Task: estimate the r²SCAN-L result for LiCu3ZrTe4 (P-43m).
Answer: strong-absorption onset (α = 10 μm⁻¹) 2.108 eV, optical reflectivity at a wavelength of 589 nm 37.35 %, refractive index n (λ = 589 nm) 4.090, extinction coefficient κ (λ = 589 nm) 0.455, refractive index n (λ = 193 nm) 2.079 and extinction coefficient κ (λ = 193 nm) 2.020

Task: estimate the r²SCAN+D3(BJ) result for Y2S2Se (R-3m).
Answer: lowest zone-center optical phonon frequency (negative if imaginary) 66.50 cm⁻¹

Task: estimate the DD-r²SCANH result for dimorphite (As4S3) (+1% biaxial strain parallel to (001)).
Answer: calculated VBM–CBM gap 3.60 eV

Task: estimate the r²SCAN+D4 result for C9H5N (P-1) (at 3 GPa) (remark: doubtful).
Answer: electron effective mass m* 1.80 m_0

Q: What does DFT (PBEsol) give for AuTi5 (No. 123)?
A: The heat of formation is -0.15 eV atom⁻¹.

Task: estimate the HSE06+D3 result for C7H5NO5 (No. 2) (+0.8% biaxial strain parallel to (100)).
Answer: longest center-to-vertex distance in the C coordination polyhedron 1.463 angstrom and relative change in the (100) interplanar spacing -0.887 %

Task: estimate the HISS result for S (No. 139).
Answer: density of states N(E) averaged over approximately E_F ± 0.2 eV 0.262 states/eV per atom and Fermi velocity averaged over the Fermi surface 10.94 10⁵ m/s

Task: estimate the DFT (r2SCAN) result for NiAs-type PtSn (+2.25% biaxial strain parallel to (11-20)).
Answer: lattice constant a 4.184 angstrom, c 5.605 angstrom, D_calc 12.58 g/cm3, average nearest-neighbour interatomic distance 2.766 angstrom, minimum first-shell distance around Sn 2.766 angstrom and longest center-to-vertex distance in the Sn coordination polyhedron 2.772 angstrom
When unstrained PtSn (niggliite, P63/mmc) is measured, a = 4.1, c = 5.432 Å. When unstrained PtSn (niggliite, nickeline group, P63/mmc) is measured, the density is 13.18 g/cm³.

Task: estimate the DFT (r2SCAN) result for Cd3SeTe3Zn (No. 160).
Answer: heat of formation -0.56 eV atom⁻¹

Q: What does WC give for Ti3InN (Pm-3m) (-2.4% uniaxial strain along [001], other dimensions held)?
A: The strain energy is 5.245 meV per atom and the uniaxial stress (tension positive) is -5.326 GPa.

Task: estimate the WC result for C2Ge2TaTi3 (No. 25) (+1.6% uniaxial deformation along [001]) (remark: doubtful: the average over energy may be far from the value at the Fermi level itself, and can even change the other way).
Answer: density of states N(E) averaged over approximately E_F ± 0.2 eV 0.589 states/eV per atom

Task: estimate the DFT (r2SCAN) result for As2BaCrCu (No. 119) (↑↑↓ spin order).
Answer: density of states N(E) averaged over approximately E_F ± 0.4 eV 0.591 states/eV per atom, spin polarization near the Fermi level 4.17 % and maximum local spin moment 3.007 Bohr magnetons

Task: estimate the hybrid DFT (HSE06) result for sigma-Ni2P2O7 (P21/c) (remark: not the ground state).
Answer: maximum local spin moment 1.771 Bohr magnetons

Task: estimate the N12 result for Ti3VSi2N2 (P-3m1).
Answer: density of states N(E) averaged over approximately E_F ± 0.4 eV 0.521 states/eV per atom

Task: estimate the BLYP result for ZrTi2N3 (I4/mmm) (-2.25% uniaxial strain along [110]).
Answer: density of states N(E) averaged over approximately E_F ± 0.2 eV 0.414 states/eV per atom and uniaxial stress (tension positive) -10.93 GPa

Task: estimate the AM05 result for AgAlMg2 (No. 194).
Answer: density of states N(E) averaged over approximately E_F ± 0.2 eV 0.300 states/eV per atom